1. alpha-AlF₃ (011̄2) slab with one surplus AlF₃ formula unit on the surface, reaction Al* + 3 F* + Ga(NMe2)3(g) → AlF2(NMe2)(g) + GaF(NMe2)2(g) at the added Al atom (originally bonded to 5 F), surface unit cell of 1.92 nm²: HSE06-D3(BJ)//r2SCAN+rVV10 (remark: r2SCAN+rVV10 missed its lab check on which materials etch) overall reaction energy per atom removed 3.34 eV
2. fluorinated α-Al2O3(0001), with 10.2 F per nm², reaction Al* + 3 F* + C2H6(g) → Al vacancy + AlF2(C2H5)(g) + HF(g) at a top Al atom (originally bonded to 3 F and 3 O), in a rebuilt form of the surface, 1.37 nm² cell: HSE06-D3(BJ)//r2SCAN+rVV10 (remark: r2SCAN+rVV10 missed its lab check on which materials etch; the starting site has a lower form; the surface has many rebuilt forms, and lower ones may exist) overall reaction energy per atom removed 6.27 eV